Formula  Space group  System  Theory  Calculated band gap [eV]
Zr5Te4  I4/m  +2% uniaxial strain along [100]  r²SCAN  0.00
trigonal ordered CsLaTe₀.₅Se₁.₅  P3m1, #156  biaxial ε∥ = +3%, (112̄0) plane  HSE  2.25
tetragonal Al₄Pd₅Y  P4/mmm, #123  -  LDA (VWN)  0.00
monoclinic C₂MgN₂Se₂  P2₁/c, #14  at 4.5 GPa  HSE12s  3.70
monoclinic Mn₂Sc₂CSi₂  C2/m, #12  treated as non-magnetic  rMS-RPBEl  0.00
RuPd3Ir2Si3  Amm2  on the lattice of RuPd3Ni2Si3  BEEF-vdW  0.00
La3ScPt4  P4/mmm  -  vdW-DF-cx+U  0.00
orthorhombic NbMoS₄  Amm2, #38  -  HSE06+D3(BJ)  0.00
trigonal AlNiRu  P3m1, #156  at the lattice parameters of CoNiAl  r²SCAN  0.00
orthorhombic AuLaBaTe₃  Cmcm, #63  -  HSE  1.30
rhombohedral MnGeTe₃  R3̄, #148  treated as non-magnetic  DFT-LDA  0.00
orthorhombic FeCu₅  Cmmm, #65  -  GGA-PBEsol  0.00